DFT results

With GFN1-xTB (tight binding), we obtain for WMoS$_{3}$Se (P3m1, #156) (under biaxial strain of -1.5% in the (0001) plane) (remark: doubtful: it relaxed to a cell whose proportions differ from the given one's by over 8%) a ΔE vs. the undeformed cell of 5.228 meV/atom and a half-trace of the in-plane stress tensor (compression negative) of -3.226 GPa. Calculations on Sn5Ge11 (Pmm2) (-0.75% biaxial strain in the (010) plane) with MACE-MPA-0 (machine-learned potential) yield a ΔE vs. the undeformed cell of 0.954 meV/atom and a half-trace of the in-plane stress tensor (compression negative) of -0.761 GPa. Calculations on Mg$_{4}$Se$_{3}$Te (P3m1, #156) (uniaxial strain ∥ [1-100]: +1.6%, transverse dimensions constant) with DFT (PBEsol) yield a ΔE vs. the undeformed cell of 1.359 meV/atom and a uniaxial stress σ (positive in tension) of 1.014 GPa. Calculations on SnSi$_{3}$Ge$_{4}$ (Amm2, #38) (under biaxial strain of -1.2% in the (001) plane) with DFT (r2SCAN) yield a ΔE vs. the undeformed cell of 3.224 meV/atom and a half-trace of the in-plane stress tensor (compression negative) of -1.787 GPa.